| compound | system | method | remark | result |
|---|---|---|---|---|
| Ti at an W site in a-W39Si23N38 | averaged over sites | r2SCAN | a learned potential made the glass | QTAIM charge of Ti 1.50 e; atomic volume of Ti from Bader analysis 9.7 Å^3; local magnetic moment of Ti 0 Bohr magnetons; distance between Ti and the closest atom 2.03 Å |
| bare, unpassivated (001) surface of the C54 polymorph of TiSi2 | surface Ti atom (bonded to 8 Si, and to Cl of the adsorbate; 0.1 Å above the adsorbate-free surface's top heavy atom; one of 3 alike) beside reacted WCl6 (split into Cl3W (on Si and Ti) and 3 × Cl (on Ti)), adsorption density 0.64 nm⁻² | r2SCAN on r2SCAN+rVV10 geometries | the thin slab distorts; the surface is metastable, as it has a lower form; other products may be lower | Q_Bader of Ti (ground state) 1.40 e; QTAIM charge of Ti in the presence of the core hole, including the hole's charge 1.00 e; full span of initial-state Ti 2p3/2 XPS shifts within the set of like atoms (highest − lowest) 0.08 eV |